DFT results

[r2SCAN+rVV10] Ge0.5Te0.17Se0.24S0.09 glass (remark: a learned potential made the glass; this method failed its lab check; its conductivities tend to be low): κ_AF at 600 K = 0.194 W m⁻¹ K⁻¹
[r2SCAN+rVV10] Ge0.17Te0.63Se0.2 glass (remark: a learned potential made the glass; this method failed its lab check; its conductivities tend to be low): κ_AF at 600 K = 0.123 W m⁻¹ K⁻¹
[r2SCAN+rVV10] amorphous As50Sn15Te35 (remark: a learned potential made the glass; this method failed its lab check; its conductivities tend to be low): κ_AF at 100 K = 0.145 W m⁻¹ K⁻¹, κ_AF at 150 K = 0.151 W m⁻¹ K⁻¹, κ_AF at 200 K = 0.153 W m⁻¹ K⁻¹, κ_AF at 250 K = 0.154 W m⁻¹ K⁻¹, κ_AF at 400 K = 0.156 W m⁻¹ K⁻¹, κ_AF at 500 K = 0.156 W m⁻¹ K⁻¹
[r2SCAN+rVV10] amorphous Hf48Ti22La20Ba10 oxide (remark: a learned potential made the glass; this method failed its lab check; its conductivities tend to be low): κ_AF at 600 K = 0.823 W m⁻¹ K⁻¹
[r2SCAN+rVV10] Hf0.7Al0.3O1.85 glass (remark: a learned potential made the glass; this method failed its lab check; its conductivities tend to be low): κ_AF at 600 K = 1.03 W m⁻¹ K⁻¹
[r2SCAN+rVV10] amorphous In44Ga30Zr26 oxide (remark: a learned potential made the glass; this method failed its lab check; its conductivities tend to be low): κ_AF at 100 K = 0.467 W m⁻¹ K⁻¹, κ_AF at 150 K = 0.627 W m⁻¹ K⁻¹, κ_AF at 200 K = 0.737 W m⁻¹ K⁻¹, κ_AF at 250 K = 0.813 W m⁻¹ K⁻¹, κ_AF at 400 K = 0.931 W m⁻¹ K⁻¹, κ_AF at 500 K = 0.966 W m⁻¹ K⁻¹
[r2SCAN+rVV10] Ge–Se glass (30 at.% Ge and 70 at.% Se) (remark: a learned potential made the glass; this method failed its lab check; its conductivities tend to be low): κ_AF at 100 K = 0.127 W m⁻¹ K⁻¹, κ_AF at 150 K = 0.138 W m⁻¹ K⁻¹, κ_AF at 200 K = 0.143 W m⁻¹ K⁻¹, κ_AF at 250 K = 0.145 W m⁻¹ K⁻¹, κ_AF at 400 K = 0.148 W m⁻¹ K⁻¹, κ_AF at 500 K = 0.149 W m⁻¹ K⁻¹
[r2SCAN+rVV10] amorphous Si91Y9 oxynitride with 17% N (remark: a learned potential made the glass; this method failed its lab check; its conductivities tend to be low): κ_AF at 600 K = 1.11 W m⁻¹ K⁻¹
[r2SCAN+rVV10] amorphous Si68N24O8 at 2.502 g/cm³ (remark: a learned potential made the glass; this method failed its lab check; its conductivities tend to be low): κ_AF at 100 K = 0.423 W m⁻¹ K⁻¹, κ_AF at 150 K = 0.591 W m⁻¹ K⁻¹, κ_AF at 200 K = 0.695 W m⁻¹ K⁻¹, κ_AF at 250 K = 0.761 W m⁻¹ K⁻¹, κ_AF at 400 K = 0.855 W m⁻¹ K⁻¹, κ_AF at 500 K = 0.883 W m⁻¹ K⁻¹
[r2SCAN+rVV10] In0.58Ga0.24Mg0.18O1.41 glass (remark: a learned potential made the glass; this method failed its lab check; its conductivities tend to be low): κ_AF at 100 K = 0.434 W m⁻¹ K⁻¹, κ_AF at 150 K = 0.580 W m⁻¹ K⁻¹, κ_AF at 200 K = 0.682 W m⁻¹ K⁻¹, κ_AF at 250 K = 0.753 W m⁻¹ K⁻¹, κ_AF at 400 K = 0.861 W m⁻¹ K⁻¹, κ_AF at 500 K = 0.893 W m⁻¹ K⁻¹
[r2SCAN+rVV10] Hf0.76Ti0.13La0.11O1.94 glass (remark: a learned potential made the glass; this method failed its lab check; its conductivities tend to be low): κ_AF at 600 K = 0.989 W m⁻¹ K⁻¹
[r2SCAN+rVV10] Al0.65Si0.16Hf0.1Zr0.09O1.675 glass (remark: a learned potential made the glass; this method failed its lab check; its conductivities tend to be low): κ_AF at 100 K = 0.434 W m⁻¹ K⁻¹, κ_AF at 150 K = 0.672 W m⁻¹ K⁻¹, κ_AF at 200 K = 0.855 W m⁻¹ K⁻¹, κ_AF at 250 K = 0.991 W m⁻¹ K⁻¹, κ_AF at 400 K = 1.22 W m⁻¹ K⁻¹, κ_AF at 500 K = 1.30 W m⁻¹ K⁻¹